{"compound": "Sc10Si3As3", "space_group": "P-62m", "method": "r2SCAN meta-GGA", "number of electrons outside the atoms per formula unit": 0.37}
{"compound": "MgNiRh4Ga2", "space_group": "P4/mmm", "method": "r2SCAN meta-GGA", "ΔEf [eV/atom]": -0.58}
{"compound": "orthorhombic CaPtAl₃", "space_group": "Pnma, #62", "method": "r2SCAN meta-GGA", "C_abs/V of a small sphere in water (400–700 nm) [μm²/μm³]": 17, "C_abs/V of a small sphere in water (700–1350 nm) [μm²/μm³]": 5.6}
{"compound": "tetragonal Y₃MnPd₁₂", "space_group": "P4/mmm, #123", "method": "r2SCAN meta-GGA", "minimum Mn–Pd interatomic distance [angstrom]": 2.74, "dNN(Pd–Pd) [angstrom]": 2.74, "minimum Y–Pd interatomic distance [angstrom]": 2.88}
{"compound": "orthorhombic ordered La₂SbTe₀.₅S₀.₅", "space_group": "Imma, #74", "system": "Sb-121 Moessbauer spectrometry", "method": "r2SCAN+rVV10", "average isomer shift relative to InSb [mm/s]": 1.17}
{"compound": "ScMnRhPt", "space_group": "F-43m", "method": "r2SCAN meta-GGA", "unscreened Drude ħω_p [eV]": 4.34, "lowest plasmon excitation energy [eV]": 11.95, "plasmonic figure of merit −ε′/ε″ at 633 nm": 0.36, "solar absorptance at zero transmittance [%]": 41, "T_vis of a 10 nm film [%]": 36, "mean interband ε″ (800–2500 nm)": 41}
{"compound": "CdSn2F6·6H2O", "space_group": "P-1", "method": "r2SCAN+rVV10 shifted to the HSE06 gap", "589 nm refractive index for polarization 27° off the c-axis": 1.59, "real part of the refractive index at 589 nm with the electric field 48° off the b axis": 1.60, "principal refractive index at 589 nm (44° from a)": 1.61}
{"compound": "AgSn2GeTe4", "space_group": "P2/m", "method": "r2SCAN+rVV10", "Fermi-level density of states [per eV per atom]": 0.25}
{"compound": "Sr4PdAg", "space_group": "C2/c", "method": "r2SCAN meta-GGA", "Fermi-level DOS projected onto Sr 4d orbitals (per eV per Sr atom)": 0.57, "Fermi-level DOS projected onto Pd 4d orbitals (per eV per Pd atom)": 0.073, "Fermi-level DOS projected onto Ag 4d orbitals (per eV per Ag atom)": 0.023}
{"compound": "Ba2Au4Zn3Al", "space_group": "P-4m2", "method": "r2SCAN meta-GGA", "interband ε2 at 3 eV": 7.1, "interband ε2 at 5 eV": 5.3}
{"compound": "tetragonal Nb₂Pd₉In", "space_group": "P4/mmm, #123", "method": "r2SCAN meta-GGA", "total magnetic moment per atom [μB/atom]": 0.04}
{"compound": "LaNiIrGa2", "space_group": "I-4m2", "method": "r2SCAN meta-GGA", "5d-projected electron count per La site in the occupied bands": 2.1, "band center ε_5d − EF of occupied La states [eV]": -2.71, "4f-projected electron count per La site in the occupied bands": 0.2, "band center ε_4f − EF of occupied La states [eV]": -1.89, "3d-projected electron count per Ni site in the occupied bands": 8.8, "band center ε_3d − EF of occupied Ni states [eV]": -1.96}
{"compound": "monoclinic Y₂Pt₆Ge", "space_group": "C2/m, #12", "method": "r2SCAN meta-GGA", "lightness (L*)": 79, "color coordinate a*": 1, "CIE 1976 b* coordinate": 1, "C* (CIELAB color)": 2}
{"compound": "monoclinic Pd₂Ag₂Bi", "space_group": "C2/m, #12", "method": "r2SCAN meta-GGA", "lightness (L*)": 80, "color coordinate a*": -1, "CIE 1976 b* coordinate": 6, "C* (CIELAB color)": 6}
{"compound": "trigonal GaCmTeO₆", "space_group": "P3̄1c, #163", "method": "r2SCAN meta-GGA", "density of states effective mass for electrons [m0]": 0.44, "effective DOS Nc (T = 300 K) [cm⁻³]": 7.3e+18, "E(next same-spin CB) − E(lowest CB) [eV]": 0.75, "mh* [m0]": 11, "mdh* [m0]": 16, "NV (300 K) [cm⁻³]": 1.7e+21}
{"compound": "KGaTi2O6", "space_group": "C2/c", "method": "r2SCAN shifted to the HSE06 gap", "589 nm refractive index for polarization 31° off the c-axis": 1.84, "index of refraction for b-polarized light (589 nm)": 1.88, "principal refractive index at 589 nm (53° from a)": 1.90}
{"compound": "trigonal ordered Rb₀.₅K₀.₅ZnSb", "space_group": "P3̄m1, #164", "method": "r2SCAN+rVV10", "me* (∥ ab) [m0]": 0.073, "conduction-band effective mass along c [m0]": 0.78}
{"compound": "Rb2BiHBr6", "space_group": "Cm", "method": "r2SCAN+rVV10", "magnitude of CQ(Bi) [MHz]": 62.0, "highest zero-field quadrupole resonance frequency of the Bi nuclei [MHz]": 10.3, "electric field gradient (EFG) Vzz at hydrogen nuclei [×10²¹ V/m²]": 0.66, "EFG asymmetry parameter η at the H site": 0.01, "magnitude of CQ(H) [MHz]": 0.046, "highest zero-field quadrupole resonance frequency of the H nuclei [MHz]": 0.034}
{"compound": "cubic LiPtAl₂", "space_group": "Fm3̄m, #225", "method": "r2SCAN meta-GGA", "calculated band gap including spin-orbit coupling [eV]": 0.00}
{"compound": "orthorhombic Ba₃MgGa", "space_group": "Cmcm, #63", "method": "r2SCAN+rVV10", "elastic constant C44 [GPa]": 9.5, "elastic constant C55 [GPa]": 10.1, "elastic constant C66 [GPa]": 9.3}
{"compound": "monoclinic ordered Sc₃GeSe₀.₅S₁.₅", "space_group": "C2/m, #12", "method": "r2SCAN meta-GGA", "ΔEf [eV/atom]": -1.70}
{"compound": "triclinic C₁₅H₁₀BrClO₂S", "space_group": "P1̄, #2", "method": "r2SCAN+rVV10", "2p-projected electron count per C site in the occupied bands": 2.7, "band center ε_2p − E_VBM of occupied C states [eV]": -4.82, "1s-projected electron count per H site in the occupied bands": 0.7, "band center ε_1s − E_VBM of occupied H states [eV]": -5.66, "2p-projected electron count per O site in the occupied bands": 4.5, "band center ε_2p − E_VBM of occupied O states [eV]": -3.96}
{"compound": "cubic Y₄Pd₁₂Zn", "space_group": "Im3̄m, #229", "method": "r2SCAN meta-GGA", "unscreened Drude ħω_p [eV]": 3.14, "lowest plasmon excitation energy [eV]": 9.55, "solar absorptance at zero transmittance [%]": 46, "T_vis of a 10 nm film [%]": 16, "mean interband ε″ (800–2500 nm)": 14}
{"compound": "monoclinic C₁₁H₈O₃", "space_group": "C2/c, #15", "method": "r2SCAN+rVV10", "calculated electronic band gap [eV]": 2.14}
{"compound": "triclinic C₁₃H₁₁N₃OS", "space_group": "P1̄, #2", "method": "r2SCAN+rVV10", "density of states effective mass for electrons [m0]": 6.1, "effective DOS Nc (T = 300 K) [cm⁻³]": 3.8e+20, "energy of the next conduction band above the lowest one [eV]": 0.01, "mh* [m0]": 20, "mdh* [m0]": 10, "NV (300 K) [cm⁻³]": 8e+20}
{"compound": "Gd2NBr3", "space_group": "P-1", "method": "r2SCAN+rVV10 shifted to the HSE06 gap", "threshold energy for direct absorption of 1 per micrometer [eV]": 4.31, "calculated optical absorption onset relative to Eg [eV]": 0.06, "threshold energy for direct absorption of 10 per micrometer [eV]": 4.66, "α at 589 nm (direct transitions only) [per μm]": 0.00, "η_max of an ideal 0.5 μm thick solar cell (direct transitions only) [%]": 0.0}
{"compound": "monoclinic Pt₂AuGe₄", "space_group": "C2/m, #12", "method": "r2SCAN meta-GGA", "N(EF) including spin-orbit coupling [per eV per atom]": 0.28}
{"compound": "orthorhombic Eu₂CuS₃", "space_group": "Pnma, #62", "method": "r2SCAN meta-GGA", "electric field gradient (EFG) Vzz at copper nuclei [×10²¹ V/m²]": 1.37, "EFG asymmetry parameter η at the Cu site": 0.26, "magnitude of CQ(Cu) [MHz]": 7.30, "highest zero-field quadrupole resonance frequency of the Cu nuclei [MHz]": 3.69}
{"compound": "monoclinic Cs₂Pa₃IrO₁₂", "space_group": "C2/m, #12", "method": "r2SCAN meta-GGA", "volume [A^3/atom]": 19.4}
{"compound": "monoclinic CaVP₄O₁₂", "space_group": "C2/c, #15", "method": "r2SCAN+U shifted to the HSE06 gap", "threshold energy for direct absorption of 1 per micrometer [eV]": 4.80, "calculated optical absorption onset relative to Eg [eV]": 0.85, "threshold energy for direct absorption of 10 per micrometer [eV]": 8.58, "α at 589 nm (direct transitions only) [per μm]": 0.00, "η_max of an ideal 0.5 μm thick solar cell (direct transitions only) [%]": 0.0}
{"compound": "orthorhombic Sc₃Au₂Zn₉", "space_group": "Immm, #71", "method": "r2SCAN meta-GGA", "R(450 nm) [%]": 47, "R(550 nm) [%]": 56, "R(633 nm) [%]": 66, "R(650 nm) [%]": 68}
{"compound": "monoclinic Fe₅Al", "space_group": "C2/m, #12", "method": "r2SCAN meta-GGA", "3d-projected electron count per Fe site in the occupied bands": 6.8, "band center ε_3d − EF of occupied Fe states [eV]": -2.37, "3p-projected electron count per Al site in the occupied bands": 2.7, "band center ε_3p − EF of occupied Al states [eV]": -3.71}